Computed values

At the DD-PBE0 on HSE06 geometries level, the arsenic–carbon complex (AsSi–CSi) in alpha-quartz silica (space group P3221, No. 154) (charge 0, spin 1/2, about C1 symmetry, nucleus: Si with 4 O at 1.61 to 1.62 Å, 3.18 Å from the atom with the most spin) (remark: this charge is never the stable one; the isotropic part lacks core polarization) shows an isotropic ²⁹Si hyperfine parameter A_iso of -1.90 MHz and a b(²⁹Si) (A∥ = a + 2b) of -1.95 MHz.

According to r2SCAN with a full core hole, an O atom (of a hydroxyl; neighbours Zn at 2.12 Å (which has 4 O), In at 2.25 Å (5 O), In at 2.40 Å (6 O); H at 0.970 Å; 0.97 Å from the defect) at interstitial H (charge +1; as a hydroxyl; nearest metals In at 2.8 Å, Zn at 2.9 Å, In at 3.0 Å, Zn at 3.0 Å and In at 3.1 Å) in InGaZnO4 (amorphous, low density, 5.24 g/cm³) (broadened by 1 eV, energy scale aligned to the experimental peak of ZnO) (remark: such values missed their lab check; a learned potential made the glass; includes a lasting rearrangement of the glass) has a rising-edge energy at 0.25 Mb in the O K-edge absorption spectrum of 532.95 eV, an O K-edge XAS intensity-weighted average energy (IWAE, 528–548 eV) of 539.11 eV, a position of the 1st of 3 absorption peaks at the O K edge of 535.6 eV, an energy of the 2nd of 3 peaks in the O K-edge XANES of 537.9 eV and an E_peak (O K-edge absorption, peak 3 of 3) of 543.9 eV.

According to RPA@PBEsol//r2SCAN+rVV10, HBr adsorbed on H-terminated Si(111), with one H on each top Si atom (intact molecule, surface coverage 0.87 nm^-2) (remark: not checked against measurements) has an E_slab+ads − E_slab − E_ads,free of -0.08 eV.

At the r2SCAN+rVV10 level, a polar o-phase (Pca21) HfO2 (101) film with 8 layers of metal ions and vacuum on both sides (polarization along c, fluorine substituted for oxygen 2:1 on both surfaces, 3 O replaced per surface per 36 Å² cell) (remark: not checked against measurements; it may have no barrier to the lower form; only metastable) shows a mean bond length of F bound to 1 cation (at the polarization's positive face) of 1.88 Å, a mean Bader charge of F bound to 1 cation (at the polarization's positive face) of -0.65 e, a ⟨M–F⟩ bond length of 2-coordinated F at the positive polar (P⁺) termination of 2.15 angstrom, a mean QTAIM charge of F with 2 nearest-neighbour cations at the polarisation's positive face of -0.76 e, a ⟨M–F⟩ bond length of 3-coordinated F at the positive polar (P⁺) termination of 2.21 angstrom and a mean QTAIM charge of F with 3 nearest-neighbour cations at the polarisation's positive face of -0.77 e.

According to rev-vdW-DF2, the reaction MoOCl2* → MoCl2* + O* on Mo(321) has a Mo-O separation at the saddle point for the dissociating bond of 3.00 angstrom, an absolute value of the transition-state imaginary frequency, frozen slab of 132 cm⁻¹, a net adsorbate charge at the transition state from Bader analysis of -1.78 e and a ZPE(TS) − ZPE(reactant state) of -0.02 eV.